## Bi3(TeO6)(BO3) [P63], holes
r2SCAN + SOC results
S at carrier concentration 1e+18 cm⁻³ and T = 300 K: 577 uV/K
S at carrier concentration 1e+19 cm⁻³ and T = 300 K: 380 uV/K
S at carrier concentration 1e+20 cm⁻³ and T = 300 K: 200 uV/K
S at carrier concentration 1e+21 cm⁻³ and T = 300 K: 77 uV/K

## defect chalcopyrite CdIn2Te4 [I-4, #82], holes
HSE06 + SOC results
S at carrier concentration 1e+18 cm⁻³ and T = 300 K: 390 uV/K
S at carrier concentration 1e+19 cm⁻³ and T = 300 K: 220 uV/K
S at carrier concentration 1e+20 cm⁻³ and T = 300 K: 112 uV/K
S at carrier concentration 1e+21 cm⁻³ and T = 300 K: 34 uV/K

## AgBi4F13 [I-4, #82], free carriers (electrons)
r2SCAN + SOC results
remark: The electrons are so heavy that they may hop rather than move in bands, which the calculation assumes
S at carrier concentration 1e+18 cm⁻³ and T = 300 K: -755 uV/K
S at carrier concentration 1e+19 cm⁻³ and T = 300 K: -556 uV/K
S at carrier concentration 1e+20 cm⁻³ and T = 300 K: -358 uV/K
S at carrier concentration 1e+21 cm⁻³ and T = 300 K: -157 uV/K

## ScSb3Te6 [R-3m, #166], free carriers (electrons)
HSE06 + SOC results
S at carrier concentration 1e+18 cm⁻³ and T = 300 K: -500 uV/K
S at carrier concentration 1e+19 cm⁻³ and T = 300 K: -305 uV/K
S at carrier concentration 1e+20 cm⁻³ and T = 300 K: -129 uV/K
S at carrier concentration 1e+21 cm⁻³ and T = 300 K: -40 uV/K

## Ca3P6O6N8 [P-3, #147], holes
HSE06 + SOC results
S at carrier concentration 1e+18 cm⁻³ and T = 300 K: 607 uV/K
S at carrier concentration 1e+19 cm⁻³ and T = 300 K: 409 uV/K
S at carrier concentration 1e+20 cm⁻³ and T = 300 K: 214 uV/K
S at carrier concentration 1e+21 cm⁻³ and T = 300 K: 51 uV/K

## Sc2WO6 [P42/mnm], electrons
HSE06 + SOC results
S at carrier concentration 1e+18 cm⁻³ and T = 300 K: -653 uV/K
S at carrier concentration 1e+19 cm⁻³ and T = 300 K: -455 uV/K
S at carrier concentration 1e+20 cm⁻³ and T = 300 K: -260 uV/K
S at carrier concentration 1e+21 cm⁻³ and T = 300 K: -83 uV/K

## YAs3O9 [Cc], holes
r2SCAN + SOC results
remark: The holes are so heavy that they may hop rather than move in bands, which the calculation assumes
S at carrier concentration 1e+18 cm⁻³ and T = 300 K: 716 uV/K
S at carrier concentration 1e+19 cm⁻³ and T = 300 K: 518 uV/K
S at carrier concentration 1e+20 cm⁻³ and T = 300 K: 320 uV/K
S at carrier concentration 1e+21 cm⁻³ and T = 300 K: 124 uV/K

## K3ErV2O8 [P-3m1], holes
HSE06 results
S at carrier concentration 1e+18 cm⁻³ and T = 300 K: 759 uV/K
S at carrier concentration 1e+19 cm⁻³ and T = 300 K: 561 uV/K
S at carrier concentration 1e+20 cm⁻³ and T = 300 K: 364 uV/K
S at carrier concentration 1e+21 cm⁻³ and T = 300 K: 172 uV/K